Simulation summary

Within RPBE on r2SCAN geometries, vacancy-mediated palladium diffusion in MoP in P-6m2, No. 187 (on P's site, paired with a vacancy of P) (remark: not checked against measurements) is found to have a vacancy–solute binding energy, positive for attraction of 0.05 eV.